Computed values

Q: What does HSEsol, of the electrons alone, at long wavelengths give for Aurivillius-phase Nb2Bi2SrO9 (space group Cmc2_1)?
A: The n_max − n_min is 0.020 and the refr. index is 2.266.

Q: What does r2SCAN, of the electrons alone, at long wavelengths give for perovskite LuLaO3?
A: The n_max − n_min is 0.054 and the refr. index is 2.085.

Q: What does HSEsol, of the electrons alone, at long wavelengths give for InAl3Te4 (space group P63mc)?
A: The n_max − n_min is 0.351 and the refr. index is 2.690.

Q: What does r2SCAN, of the electrons alone, at long wavelengths give for antifluorite Mg2Si?
A: The n_max − n_min is 0.000 and the refr. index is 3.567.
Experiment gives it a refractive index of 4 (at 550 nm, approximate value).

Q: What does r2SCANh, of the electrons alone, at long wavelengths give for Mg2Sn2AsP3 (space group C2)?
A: The n_max − n_min is 0.097 and the refr. index is 2.831.

Task: estimate the r2SCANh, of the electrons alone, at long wavelengths result for LBO (LiB3O5).
Answer: n_max − n_min 0.042 and refr. index 1.588
In experiments on it, the size of the birefringence is 0.04 (single crystal) and the refractive index is 1.6 (single crystal).

Task: estimate the r2SCANh, of the electrons alone, at long wavelengths result for Sc2MoO6 (space group P321).
Answer: n_max − n_min 0.089 and refr. index 2.240

Task: estimate the HSE06, of the electrons alone, at long wavelengths result for In5Tb3S12 (space group P2_1/m).
Answer: n_max − n_min 0.103 and refr. index 2.589

Task: estimate the r2SCAN, of the electrons alone, at long wavelengths result for Y7ScO12 (space group C2/c).
Answer: n_max − n_min 0.004 and refr. index 1.953

Task: estimate the r2SCANh, of the electrons alone, at long wavelengths result for perovskite InLaO3.
Answer: n_max − n_min 0.034 and refr. index 2.065

Q: What does r2SCANh, of the electrons alone, at long wavelengths give for Ca4Ta2O9 (space group P-3c1)?
A: The n_max − n_min is 0.030 and the refr. index is 1.871.

Task: estimate the r2SCAN, of the electrons alone, at long wavelengths result for Os2Ge3 (space group P-4c2).
Answer: n_max − n_min 0.133 and refr. index 4.578